Formula	Space group	System	Theory	Remark	Result
hcp Ru(0001)/TaN(001)/hcp Ru(0001) sandwich with 4 atomic layers of rock-salt TaN	-	layers named in order from the bottom, domain matching 15:10:15 in surface cells, strain within 1.8%, close-packed rows offset in azimuth by 4° then 4° relative to the preceding layer	r²SCAN	an idealized interface	interlayer spacing between the TaN and the upper Ru 2.51 Å; shortest interfacial N-Ru distance, TaN to top Ru 2.30 Å; shortest interfacial Ta-Ru distance, TaN to top Ru 2.45 Å
180° ferroelectric domain wall lying in the (10-10) plane of wurtzite AlP	-	(10-10) inversion domain boundary, IDB* structure, ε<sub>xx</sub> = ε<sub>yy</sub> = -3% with z ∥ c	GGA-PBEsol	not checked against measurements	domain-wall energy 237.2 mJ/m²; domain-wall migration barrier per unit area 501.6 mJ/m²; ΔP between the adjacent domains 197.8 μC cm⁻²
CH<sub>2</sub>NH adsorbed on the N termination of epsilon-TaN(10-11)	-	-	r2SCAN+rVV10//rev-vdW-DF2	the same calculation in rev-vdW-DF2 missed its lab check	adsorbate binding energy (negative = attractive) -3.66 eV; formation energy E<sub>f</sub> with respect to gaseous CH<sub>4</sub>, NH<sub>3</sub> and H<sub>2</sub> -0.98 eV
amorphous SiO<sub>2</sub> film surface with an areal OH density of 4.1/nm²	-	reaction O-H* + AlMe3 → O-AlMe2* + CH4 (AlMe3 = trimethylaluminium) at a full inhibitor layer of (dimethylamino)trimethylsilane (bound by SiMe3(NMe2) + H* → SiC3H9* + C2H7N; 2.8 per nm²), cell footprint 1.45 nm²	ωB97M-V//r2SCAN+rVV10	not checked against measurements; one patch of a glass that a learned potential made; the slab has a lower form	TS energy relative to separated reactants 0.43 eV; E<sub>TS</sub> − E<sub>IS</sub>, with the adsorbed state as initial state (IS) 1.05 eV; ΔE<sub>TS</sub> = E<sub>TS</sub>(with inhibitor) − E<sub>TS</sub>(without inhibitor), best site on each surface 1.15 eV; energy of the adsorbed products relative to the separated reactants -1.77 eV; reaction energy between isolated reactants and isolated products -1.81 eV
amorphous InGaZnO4	-	O atom (bonded to 1 Ga and 3 Zn; 3.17 Å from the defect) at an O vacancy (charge +2; the missing O was bonded to 3 In and 1 Zn; nearest metals Zn at 1.7 Å, In at 2.2 Å, In at 2.3 Å, Ga at 3.1 Å and Ga at 3.3 Å)	LAK on r2SCAN geometries	such values missed their lab check; a learned potential made the glass; includes a lasting rearrangement of the glass	¹⁷O quadrupolar coupling constant C_Q -3.14 MHz
F-covered Al(111) at a coverage of 29.0 F atoms/nm², starting from the clean surface	-	simulation cell with a 0.83 nm² cross-section parallel to the surface	r2SCAN+rVV10	a rebuilt layer, which a real surface needn't reach	no. of broken back bonds (whole cell) 46
clean Mo(110)	-	reaction MoCl5 → MoCl4* + Cl* at a full inhibitor layer of HCOOH (bound by HCOOH → CHO2* + ½ H2; 7.2 per nm²), lateral cell area 1.54 nm², under 10 Pa of gas	transition-state theory on rev-vdW-DF2//r2SCAN+rVV10	not checked against measurements; each molecule is taken to wait as the bound ion; the adsorbed precursor is ionized, so this holds only at about one per cell; the inhibitors move aside, over an unknown barrier; the product can fall back, so it assumes a further step that takes 1 s; with estimated vibrations	log10 of the net rate per site in s⁻¹ at 250 °C, for this reaction in the absence of competing ones -22.3; log10 of the net rate per site in s⁻¹ at 400 °C, for this reaction in the absence of competing ones -20.4; log10 of the net rate per site in s⁻¹ at 550 °C, for this reaction in the absence of competing ones -19.3
a-In–Ga–Zn–O with cation ratio In:Ga:Zn = 2:1:2	-	O vacancy (charge +1; the missing O was bonded to 1 In, 1 Ga and 1 Zn; nearest metals Zn at 1.8 Å, In at 1.9 Å, Ga at 2.4 Å, Zn at 3.0 Å and In at 3.3 Å)	HSE	not checked against measurements; a learned potential made the glass	excess energy over the mean of the next higher and next lower charge states (positive means never the ground state) 0.95 eV
reaction Ru(PhEt)(chd)(g) + 28 H2O(g) → Ru(s) + 14 CO2(g) + 37 H2(g)	-	PhEt: ethylbenzene, chd: 1,3-cyclohexadiene	r2SCAN+rVV10//rev-vdW-DF2	this method missed its lab check, putting depositions too far uphill	electronic reaction energy ΔE<sub>r</sub> 15.88 eV; free energy of reaction, ΔG<sub>r</sub>, at 200 °C and a partial pressure of 1 bar for each gas -1.97 eV; free energy of reaction, ΔG<sub>r</sub>, at 300 °C and a partial pressure of 1 bar for each gas -4.32 eV; free energy of reaction, ΔG<sub>r</sub>, at 400 °C and a partial pressure of 1 bar for each gas -6.78 eV
gas-phase reaction Mg(NHMe)2 → MgH(NHMe) + HN=CH2	-	-	transition-state theory on CCSD(T)//PBE0-D3(BJ)	not checked against measurements; the saddle lies below the separated products	lg(k∞/s⁻¹) at T = 200 °C -2.4; lg(k∞/s⁻¹) at T = 300 °C 0.3; lg(k∞/s⁻¹) at T = 400 °C 2.3
wurtzite-type AlN with zinc substituted on 16.7% and silicon on 16.7% of the cation sites	-	zero stress, one Al<sub>32</sub>Zn<sub>8</sub>Si<sub>8</sub>N<sub>48</sub> special quasirandom structure (SQS), single-domain	r²SCAN	not checked against measurements	elastic stiffness constant C<sub>11</sub> 384 GPa; elastic stiffness constant C<sub>12</sub> 134 GPa; elastic stiffness constant C<sub>13</sub> 104 GPa; elastic stiffness constant C<sub>33</sub> 387 GPa; elastic stiffness constant C<sub>44</sub> 111 GPa
fluorinated monoclinic HfO2(-111), with 18.3 F per nm²	-	one impact of a neutral 25 eV Ar atom, incident along the normal, aimed at a point 0.1 Å from the highest atom, which is F, on a line that passes 0.08 Å from F 1.8 Å above the top and 0.69 Å from Hf at the top, slab at 0 K, depths below the host's highest atom, negative above it	r2SCAN molecular dynamics	the total energy wasn't well conserved; one trajectory, not a mean	potential energy change at 97.9 fs 14.45 eV; potential energy change at 138.3 fs 12.83 eV; potential energy change at 390.3 fs 8.67 eV
anatase titania	-	Cu dopant on a Ti site (CuTi), charge +1, spin 2, about Cs symmetry, nucleus: Cu with 6 O at 1.94 to 2.04 Å, part of the defect and with the most spin	HSE	transition-metal guests' couplings missed their lab check; a lower, rearranged state exists; much of the isotropic part may be the PAW potential's error; the orbital term is left out, and may be large	⁶³Cu principal hyperfine coupling constant (smallest in magnitude) -153 MHz; ⁶³Cu principal hyperfine coupling constant (intermediate in magnitude) -162 MHz; largest-magnitude principal ⁶³Cu HFCC -170 MHz; core-polarization contribution to the isotropic hyperfine coupling constant of ⁶³Cu -83.4 MHz
rutile stannic oxide	-	Mg dopant on a Sn site (MgSn), defect charge -2, conc. 1E20 cm-3, temp. 300 K, relaxation-time approx., w/o free-carrier scattering	PBEsol (partly with r2SCAN force constants) + T-matrix and Boltzmann transport	the same calculation in r2SCAN missed its lab check on dopants that give free carriers; the defect's scattering is probably a little low	frequency below which phonons carry 50% of the heat 2.6 THz; mean free path below which phonons carry 50% of the heat 66 nm
β-gallium(III) oxide	C2/m	Ga vacancy defect (VGa), Ga sublattice position coordinated by 4 O atoms, mean separation 1.84 Å, total spin magnetization 2 μB (charge state -1), 1 μB (charge state -2), metastable state of the -2 defect	DD-r2SCAN	one charge is never the lowest (negative U); the host also self-traps holes; such barriers missed their lab check, and real ones can be far lower	Marcus barrier height for hole trapping at the defect with charge -2 0.52 eV
Ge(100)-(2×1), with one H on each dimer atom	-	band of the bend of GeH bonded to three Ge (8 modes per cell) at the reacting site before the step Ge-H* + Hf(NMe2)4 → Ge-Hf(NMe2)3* + HNMe2, 1.3 nm² cell	r2SCAN+rVV10	-	harmonic vibrational frequency (intensity-weighted average) 551 cm^-1; harmonic wavenumber after deuteration (H → D) 394 cm^-1